## Ge4Se3S [P-1], P on S's site, an ordered alloy, with the pure elements as reservoirs
HSE06 hybrid DFT results
remark: not checked against measurements
defect formation energy E^f for a mid-gap Fermi level: 0.89 eV
defect charge state q (E<sub>F</sub> at midgap): -1 e
ΔE<sub>f</sub>(q = 0) with the Fermi energy at the VBM: 1.44 eV
ΔE<sub>f</sub>(q = -1) with the Fermi energy at the VBM: 1.62 eV

## sellaite (magnesium difluoride), Mg-site Nb, using elemental reference phases for the atomic chemical potentials
HSE06 hybrid DFT results
remark: a hybrid suits this metal reservoir poorly; not checked against measurements
defect formation energy E^f for a mid-gap Fermi level: 3.17 eV
defect charge state q (E<sub>F</sub> at midgap): 1 e
ΔE<sub>f</sub>(q = +3) with the Fermi energy at the VBM: -7.76 eV
ΔE<sub>f</sub>(q = +2) with the Fermi energy at the VBM: -5.72 eV
ΔE<sub>f</sub>(q = +1) with the Fermi energy at the VBM: -1.57 eV
ΔE<sub>f</sub>(q = 0) with the Fermi energy at the VBM: 5.00 eV

## ordered Mg<sub>0.5</sub>Zn<sub>0.5</sub>Se [P-4m2, tetragonal], Zn-site Rh, ordered compound, μ<sub>i</sub> set to the pure elements
rev-vdW-DF2 with HSE06 band edges results
remark: not checked against measurements
defect formation energy E^f for a mid-gap Fermi level: 2.89 eV
defect charge state q (E<sub>F</sub> at midgap): 0.00 e

## ordered In<sub>0.25</sub>Al<sub>0.75</sub>As [P-43m, cubic], Al-site Re, ordered compound, μ<sub>i</sub> set to the pure elements
r2SCAN with HSE06 band edges results
remark: not checked against measurements
defect formation energy E^f for a mid-gap Fermi level: 3.93 eV
defect charge state q (E<sub>F</sub> at midgap): 0.00 e

## ordered ZnSe<sub>0.25</sub>S<sub>0.75</sub> [P-43m, cubic], Se-site P, ordered compound, μ<sub>i</sub> set to the pure elements
rev-vdW-DF2 with HSE06 band edges results
remark: not checked against measurements
defect formation energy E^f for a mid-gap Fermi level: 1.42 eV
defect charge state q (E<sub>F</sub> at midgap): -1 e

## rutile tin(IV) oxide [P4<sub>2</sub>/mnm, tetragonal], O-site Si, using elemental reference phases for the atomic chemical potentials
rev-vdW-DF2 with HSE06 band edges results
remark: an unsure finite-size correction; not checked against measurements
defect formation energy E^f for a mid-gap Fermi level: -0.29 eV

## ordered Ga<sub>0.25</sub>Al<sub>0.75</sub>P [P-43m, cubic], Ga-site Au, ordered compound, μ<sub>i</sub> set to the pure elements
HSE06 hybrid DFT results
remark: not checked against measurements
defect formation energy E^f for a mid-gap Fermi level: 2.68 eV
defect charge state q (E<sub>F</sub> at midgap): -1 e
ΔE<sub>f</sub>(q = +1) with the Fermi energy at the VBM: 2.73 eV
ΔE<sub>f</sub>(q = 0) with the Fermi energy at the VBM: 2.93 eV
ΔE<sub>f</sub>(q = -1) with the Fermi energy at the VBM: 3.83 eV
ΔE<sub>f</sub>(q = -2) with the Fermi energy at the VBM: 5.17 eV

## ordered Ga<sub>0.5</sub>Al<sub>0.5</sub>Sb [P-4m2, tetragonal], Al-site Mn, ordered compound, μ<sub>i</sub> set to the pure elements
r2SCAN+rVV10 with HSE06 band edges results
remark: not checked against measurements
defect formation energy E^f for a mid-gap Fermi level: 0.67 eV
defect charge state q (E<sub>F</sub> at midgap): -1 e

## ordered AlSb<sub>0.125</sub>As<sub>0.875</sub> [F-43m, cubic], Sb-site Cl, ordered compound, μ<sub>i</sub> set to the pure elements
HSE06 hybrid DFT results
remark: not checked against measurements
defect formation energy E^f for a mid-gap Fermi level: 0.04 eV
defect charge state q (E<sub>F</sub> at midgap): 2 e
ΔE<sub>f</sub>(q = +2) with the Fermi energy at the VBM: -1.62 eV
ΔE<sub>f</sub>(q = +1) with the Fermi energy at the VBM: -0.33 eV
ΔE<sub>f</sub>(q = 0) with the Fermi energy at the VBM: 1.06 eV

## CuAu-ordered GaAlAs2 [P-4m2], interstitial Co, an ordered alloy, with the pure elements as reservoirs
r2SCAN with HSE06 band edges results
remark: a lower state may be missing; not checked against measurements
defect formation energy E^f for a mid-gap Fermi level: 1.74 eV
defect charge state q (E<sub>F</sub> at midgap): 1 e

## trigonal lithium metaniobate, Nb-site Co, using elemental reference phases for the atomic chemical potentials
rev-vdW-DF2 with HSE06 band edges results
remark: not checked against measurements
defect formation energy E^f for a mid-gap Fermi level: 7.94 eV
defect charge state q (E<sub>F</sub> at midgap): -2 e

## argutite (germanium(IV) oxide), O-site As, using elemental reference phases for the atomic chemical potentials
HSE06 hybrid DFT results
remark: an unsure finite-size correction; not checked against measurements
defect formation energy E^f for a mid-gap Fermi level: 6.69 eV
defect charge state q (E<sub>F</sub> at midgap): 5 e
ΔE<sub>f</sub>(q = +5) with the Fermi energy at the VBM: -2.75 eV

## rock-salt PbSe [Fm-3m], Sb on Pb's site, with the pure elements as reservoirs
HSE06 hybrid DFT results
remark: not checked against measurements
defect formation energy E^f for a mid-gap Fermi level: 0.96 eV
defect charge state q (E<sub>F</sub> at midgap): 1 e
ΔE<sub>f</sub>(q = +1) with the Fermi energy at the VBM: 0.60 eV

## ordered Mg<sub>0.125</sub>Zn<sub>0.875</sub>Se [F-43m, cubic], Mg-site Er, ordered compound, μ<sub>i</sub> set to the pure elements
HSE06 hybrid DFT results
remark: the guest's 4f shell is frozen; not checked against measurements
defect formation energy E^f for a mid-gap Fermi level: -0.75 eV
defect charge state q (E<sub>F</sub> at midgap): 1 e
ΔE<sub>f</sub>(q = +1) with the Fermi energy at the VBM: -2.00 eV

## rhombohedral Bi2Te3 [R-3m], interstitial Cu, with the pure elements as reservoirs
HSE06 hybrid DFT results
remark: a lower state may be missing; not checked against measurements
defect formation energy E^f for a mid-gap Fermi level: 0.16 eV
ΔE<sub>f</sub>(q = +1) with the Fermi energy at the VBM: -0.27 eV

## ordered Mg<sub>0.5</sub>Zn<sub>0.5</sub>O [Pmc2<sub>1</sub>, orthorhombic], O-site Cl, ordered alloy structure, 2a position with a local environment of 2 Mg and 2 Zn at distances averaging 1.98 Å, each μ fixed at its elemental reference value
HSE06 hybrid DFT results
remark: not checked against measurements
defect formation energy E^f for a mid-gap Fermi level: 1.16 eV
defect charge state q (E<sub>F</sub> at midgap): 1 e
ΔE<sub>f</sub>(q = +1) with the Fermi energy at the VBM: -0.77 eV

## rhombohedral lanthanum aluminium oxide [R-3c, rhombohedral], Al-site Pb, using elemental reference phases for the atomic chemical potentials
rev-vdW-DF2 with HSE06 band edges results
remark: not checked against measurements
defect formation energy E^f for a mid-gap Fermi level: 8.96 eV
defect charge state q (E<sub>F</sub> at midgap): 1 e

## ferroelectric LiTaO3 [R3c], Mn on Ta's site, in the growth that favours it most, with chemical potentials relative to the elements of -4.14 eV for Mn and -8.3 eV for Ta
r2SCAN with HSE06 band edges results
remark: not checked against measurements
defect formation energy E^f for a mid-gap Fermi level: 1.04 eV

## ordered GeSe<sub>0.25</sub>S<sub>0.75</sub> [P-1, triclinic], Ge-site K, ordered alloy, Wyckoff position 2i, CN = 3 (S), d<sub>avg</sub> = 2.44 Å, Δμ = 0 relative to the pure elements
r2SCAN+rVV10 with HSE06 band edges results
remark: not checked against measurements
defect formation energy E^f for a mid-gap Fermi level: -2.06 eV
defect charge state q (E<sub>F</sub> at midgap): -1 e

## stibnite diantimony trisulfide [Pnma, orthorhombic], Sb-site K, 4c site, 6 sulfur neighbours, average distance 2.84 Å, chemical potentials fixed at the pure-element values
rev-vdW-DF2 with HSE06 band edges results
remark: not checked against measurements
defect formation energy E^f for a mid-gap Fermi level: -1.51 eV
defect charge state q (E<sub>F</sub> at midgap): -2 e

## rhombohedral BaTiO3 [R3m], interstitial Pt, with the pure elements as reservoirs
rev-vdW-DF2 with HSE06 band edges results
remark: a lower state may be missing; not checked against measurements
defect formation energy E^f for a mid-gap Fermi level: 4.26 eV
defect charge state q (E<sub>F</sub> at midgap): 2 e

## ordered Mg<sub>0.25</sub>Zn<sub>0.75</sub>Se [P-43m, cubic], Se-site N, ordered compound, μ<sub>i</sub> set to the pure elements
HSE06 hybrid DFT results
remark: a lower state may be missing; not checked against measurements
defect formation energy E^f for a mid-gap Fermi level: 2.71 eV
defect charge state q (E<sub>F</sub> at midgap): -1 e
ΔE<sub>f</sub>(q = +1) with the Fermi energy at the VBM: 3.71 eV
ΔE<sub>f</sub>(q = 0) with the Fermi energy at the VBM: 3.86 eV
ΔE<sub>f</sub>(q = -1) with the Fermi energy at the VBM: 4.03 eV

## ordered In<sub>0.5</sub>Al<sub>0.5</sub>P [P-4m2, tetragonal], In-site vanadium, using elemental reference phases for the atomic chemical potentials
HSE06 hybrid DFT results
remark: a hybrid suits this metal reservoir poorly; not checked against measurements
defect formation energy E^f for a mid-gap Fermi level: -0.25 eV
defect charge state q (E<sub>F</sub> at midgap): 0.00 e
ΔE<sub>f</sub>(q = 0) with the Fermi energy at the VBM: -0.25 eV
ΔE<sub>f</sub>(q = -1) with the Fermi energy at the VBM: 1.37 eV

## cubic boron monophosphide, B-site Er, using elemental reference phases for the atomic chemical potentials
r2SCAN with HSE06 band edges results
remark: not converged with the cell's size; the guest's 4f shell is frozen; not checked against measurements
defect formation energy E^f for a mid-gap Fermi level: 5.19 eV
defect charge state q (E<sub>F</sub> at midgap): 0.00 e

## YAG (Y3Al5O12) [Ia-3d], Pb on Y's site, with the pure elements as reservoirs
r2SCAN with HSE06 band edges results
remark: not checked against measurements
defect formation energy E^f for a mid-gap Fermi level: 7.97 eV
defect charge state q (E<sub>F</sub> at midgap): -1 e

## ordered inverse spinel dizinc stannate [P4<sub>1</sub>22, tetragonal], Cu interstitial, using elemental reference phases for the atomic chemical potentials
HSE06 hybrid DFT results
remark: a lower state may be missing; not checked against measurements
defect formation energy E^f for a mid-gap Fermi level: 1.12 eV
defect charge state q (E<sub>F</sub> at midgap): 2 e
ΔE<sub>f</sub>(q = +2) with the Fermi energy at the VBM: -2.19 eV
ΔE<sub>f</sub>(q = +1) with the Fermi energy at the VBM: -0.30 eV

## C-type lanthanum sesquioxide, La-site As, Wyckoff site 8a, coordination number 6 with O ligands, mean distance 2.45 Å, each chemical potential equal to the energy per atom of the pure element
rev-vdW-DF2 with HSE06 band edges results
remark: not checked against measurements
defect formation energy E^f for a mid-gap Fermi level: 6.38 eV
defect charge state q (E<sub>F</sub> at midgap): 0.00 e

## gallium monophosphide, Ga-site Mn, using elemental reference phases for the atomic chemical potentials
HSE06 hybrid DFT results
remark: a hybrid suits this metal reservoir poorly; not checked against measurements
defect formation energy E^f for a mid-gap Fermi level: -0.04 eV
defect charge state q (E<sub>F</sub> at midgap): -1 e
ΔE<sub>f</sub>(q = 0) with the Fermi energy at the VBM: 0.72 eV
ΔE<sub>f</sub>(q = -1) with the Fermi energy at the VBM: 1.09 eV

## wurtzite cadmium monosulfide [P6<sub>3</sub>mc, hexagonal], S-site Br, using elemental reference phases for the atomic chemical potentials
r2SCAN+rVV10 with HSE06 band edges results
remark: not checked against measurements
defect formation energy E^f for a mid-gap Fermi level: -0.29 eV
defect charge state q (E<sub>F</sub> at midgap): 1 e

## cristobalite-like germanium(IV) selenide [I-42d, tetragonal], Ta interstitial, using elemental reference phases for the atomic chemical potentials
r2SCAN+rVV10 with HSE06 band edges results
remark: a lower state may be missing; not checked against measurements
defect formation energy E^f for a mid-gap Fermi level: 1.45 eV
defect charge state q (E<sub>F</sub> at midgap): 1 e

## Dy2O3 [Ia-3], interstitial Co, with the pure elements as reservoirs
HSE06 hybrid DFT results
remark: a lower state may be missing; a hybrid suits this metal reservoir poorly; the guest's 4f shell is frozen; not checked against measurements
defect formation energy E^f for a mid-gap Fermi level: 1.43 eV
defect charge state q (E<sub>F</sub> at midgap): 1 e
ΔE<sub>f</sub>(q = +3) with the Fermi energy at the VBM: -4.52 eV
ΔE<sub>f</sub>(q = +2) with the Fermi energy at the VBM: -3.97 eV
ΔE<sub>f</sub>(q = +1) with the Fermi energy at the VBM: -1.30 eV
ΔE<sub>f</sub>(q = -1) with the Fermi energy at the VBM: 8.80 eV

## BiSbTe3 [P2/m], Rh on Sb's site, an ordered alloy, with the pure elements as reservoirs
r2SCAN+rVV10 with HSE06 band edges results
remark: an unsure finite-size correction; not checked against measurements
defect formation energy E^f for a mid-gap Fermi level: -0.03 eV
defect charge state q (E<sub>F</sub> at midgap): 0.00 e